[r²SCAN+rVV10] orthorhombic Fr2AgI5 in Fmmm, orthorhombic: volume = 47.4 Å³ per atom
[r2SCAN meta-GGA] cubic Mn2RuSi in F-43m, cubic: interband ε2 (0.5 eV) = 51, interband ε2 (0.75 eV) = 44, interband ε2 (1 eV) = 31, interband ε2 (1.25 eV) = 35, interband ε2 (1.5 eV) = 24, interband ε2 (2 eV) = 22
[r2SCAN meta-GGA] cubic LiCu2Si in Fm-3m, cubic: absorption of a small sphere in water (400 to 700 nm) = 24 μm²/μm³, absorption of a small sphere in water (700 to 1350 nm) = 1.9 μm²/μm³
[r²SCAN+rVV10] trigonal Mg2CdSb2 in P3m1, trigonal, 121Sb nuclear gamma resonance (NGR) spectrum: mean isomer shift against InSb = 0.84 mm/s
[r²SCAN+U shifted to the HSE06 gap] monoclinic Ac2CuCoO6 in C2/m, monoclinic: refractive index at long wavelengths = 2.83, electronic permittivity = 8.00, refractive index at 589 nm = 4.79, birefringence at long wavelengths = 0.178, birefringence at 589 nm = 1.643, onset of direct absorption at 1 per μm = 2.06 eV
[r2SCAN meta-GGA] tetragonal LaY2Sc2 in P4/mbm, tetragonal: formation energy = 0.11 eV per atom
[r2SCAN meta-GGA] monoclinic Ti6CS2 in C2/m, monoclinic: states at the Fermi level per eV per atom of its element (Ti 3d) = 0.85, states at the Fermi level per eV per atom of its element (C 2p) = 0.048, states at the Fermi level per eV per atom of its element (S 3p) = 0.036
[r2SCAN meta-GGA] monoclinic BaAg(CO3)2 in C2/c, monoclinic: mean Bader basin volume (Ag) = 16.6 Å³, mean Bader basin volume (Ba) = 22.8 Å³, mean Bader basin volume (C) = 3.0 Å³, mean Bader basin volume (O) = 14.0 Å³